BSE on r²SCAN predicts that SrBi$_{2}$O$_{6}$ (P$\bar{3}$1m) has a linear dichroism of the O K edge of 1.71 Mb and a depth of the O K edge's first peak under the conduction band by the Bethe-Salpeter equation of 0.6 eV.
BSE on r²SCAN gives AgBiCr$_{2}$O$_{8}$ (I$\bar{4}$) a linear dichroism of the O K edge of 0.81 Mb and a depth of the O K edge's first peak under the conduction band by the Bethe-Salpeter equation of 1.3 eV.